{"compound": "the reactant complex of the gas-phase protolysis Al(C2H5)2(OH) + H2O → Al(C2H5)(OH)2 + C2H6", "system": "singlet", "method": "ωB97X-D3(BJ)", "r(Al–C) of the scissile bond [Å]": 1.97, "Mayer bond index of the Al-C bond that the reaction cleaves": 1.00, "r(H–O) of the scissile bond [Å]": 0.97, "Mayer bond index of the H-O bond that the reaction cleaves": 0.95, "separation of the aluminum and oxygen atoms between which the reaction forms a bond [Å]": 2.03, "Mayer bond order of the Al–O bond formed in the reaction": 0.47}
{"compound": "single Se atom on free-standing graphene with a six-atom, one-ring hole whose 6 edge atoms are each terminated by one H", "method": "transition-state theory on rev-vdW-DF2 on r²SCAN+rVV10 geometries", "remark": "not checked against measurements; the atom probably desorbs more easily than it passes; rough, by a factor of ten or more; no tunnelling", "log10 of the hopping rate in 1/s over the barrier through the sheet, from the landing position at 25 °C": -6.1, "log10 of the hopping rate in 1/s over the barrier through the sheet, from the landing position at 400 °C": 4.2}
{"compound": "Mg_4 cluster adsorbed on bare tetragonal W2N(001) adopting the β-Mo2N structure", "system": "minimum-energy configuration found, non-reacted with the surface", "method": "r²SCAN+rVV10", "remark": "this method missed its lab check; a larger cell may hold a lower, longer shape; the slab's magnetism may be an artefact; the surface is metastable, as it has a lower form", "energy per metal atom referenced to the bulk phase of the metal [eV]": -0.72, "per-atom atomization energy of the supported cluster, to free atoms and the bare surface [eV]": 2.54, "E_2 + E_2 − EN (adsorbed clusters, N the total number of atoms) [eV]": 0.81}
{"compound": "bare Ta(110)", "system": "surface Ta atom (bonded to 10 Ta, and to 2 C and W of the adsorbate; level with the adsorbate-free surface's top heavy atom; one of 2 alike) beside the adsorbed product of the step W(CO)5* → W(CO)4* + CO* (earlier: W(CO)6 dissociates at its bond to CO), coverage 0.81 per nm²", "method": "RPBE ΔSCF on r²SCAN+rVV10 geometries", "remark": "its lab check passed, but had no case like this; the product may have lower forms", "Ta 4f7/2 core-level binding energy relative to EF (calibrated against one experimental peak) [eV]": 22.00, "Ta 4f7/2 chemical shift referenced to the substrate's own Ta 4f7/2 line [eV]": 0.43}
{"compound": "Si(001)–SiO2 interface subjected to a biaxial compression of 1.5%", "system": "Si atom (bonded to 3 Si at 2.34 to 2.37 Å; 2.2 Å from the defect's centre; 3.3 Å into the Si from the interface) at a Si vacancy (charge 0; 2.1 Å into the Si from the interface) in a stack", "method": "HSE06", "remark": "one small model of the interface", "q_Si (IAO, ground state) [e]": -0.28}
{"compound": "C-doped BP (F-43m, 6.7×10²⁰ cm⁻³, 1.56% of P sites substituted)", "system": "regularly spaced neutral dopants, constrained to the pristine r2SCAN cell, no SO coupling", "method": "HSE06 on r²SCAN geometries", "remark": "this method missed its lab check", "hole Drude effective mass [m_0]": 0.398, "unscreened plasma energy ħω_p [eV]": 1.52}
{"compound": "HCOOH* → CHOH* + O* on Mo(110) precovered with 1.7 C6H6/nm²", "system": "slab area 1.75 × 10⁻¹⁴ cm² per cell", "method": "harmonic transition-state theory on rev-vdW-DF2", "remark": "this method missed its lab check on clean surfaces' barriers; the barrier may be too high, as the path starts above the reactants' lowest state; any barrier to entering the layer is left out", "common logarithm of the reaction probability per surface collision from the gas phase at 300 °C, layer blocking not included": 0.0}
{"compound": "CSi", "space_group": "P6_3mc", "system": "wurtzite, (10-10)[-12-10] shear, all other stress components relaxed", "method": "r2SCAN", "remark": "this method missed its lab check", "τ_ideal (true shear stress, first peak) [GPa]": 40.0, "theoretical shear strength normalised by the shear modulus": 0.186}
{"compound": "SiH2(NHtBu)2 adsorbed on bare In0.5Ga0.5As(110)", "system": "0.51 intact molecules per nm²", "method": "HSE06-D3//r²SCAN+rVV10", "remark": "the same calculation in r2SCAN+rVV10 missed its lab check; the alloy is an ordered stand-in", "ΔE_ads (negative means binding) [eV]": -1.45}
{"compound": "a-In–Ga–Zn–O with cation ratio In:Ga:Zn = 3:1:2", "system": "Ga atom (neighbours O at 1.82, 1.84, 1.85 and 1.88 Å; nearest metal Zn at 2.98 Å; 4.24 Å from the defect) at an O vacancy with one H 2.7 Å away (charge 0; as H on metal; the missing O was bonded to 1 In, 1 Ga and 2 Zn; the metals nearest to the vacant site are Ga at 1.7 Å, In at 2.0 Å, Zn at 2.8 Å, Zn at 3.0 Å and Zn at 3.0 Å)", "method": "r2SCAN", "remark": "not checked against measurements; a learned potential made the glass; it may ionize in a larger cell; this method's Ga and In couplings were 30 to 70% too small in two measured radicals; the isotropic part lacks core polarization; this form is never the stable one in HSE06", "isotropic hyperfine parameter for ⁶⁹Ga [MHz]": 44.5, "⁶⁹Ga principal hyperfine coupling (smallest in magnitude) [MHz]": 42.8, "principal ⁶⁹Ga HFCC (middle in magnitude) [MHz]": 43.4, "principal ⁶⁹Ga hyperfine coupling constant of largest magnitude [MHz]": 47.3}
{"compound": "ferroelectric orthorhombic (Pca2_1) ZrO2 with 1.56% uncompensated oxygen vacancies (per O site)", "system": "(111) film, -2% biaxial, Zr32O63 cell, uniform reversal (polar and spacer layers interchange)", "method": "r2SCAN", "remark": "not checked against measurements", "polarization reversal barrier [meV per formula unit]": 29.6, "end-point energy difference of the switching path (final minus initial) at fixed dopant arrangement [meV per formula unit]": 7.6, "Ps along c (ΔP/2) [μC cm⁻²]": 56.3}
{"compound": "Zn/Ti co-substituted GaN in the layered hexagonal phase, kept flat, with cation-site fractions of 16.7% and 16.7%, respectively", "system": "on a wurtzite-phase (0001) template at -2% epitaxial strain, single quasirandom Ga32Zn8Ti8N48 supercell", "method": "r²SCAN+rVV10", "effective CN of N": 3.2, "mean bond distance of N to its bonded neighbours [Å]": 1.847}